Calculated properties

With rev-vdW-DF2, we obtain for one W atom filling a single Nb vacancy 4.1 Å beneath the Si-terminated (10-12) facet of NbSi<sub>2</sub> a distance from W to the nearest Nb of 3.20 Å.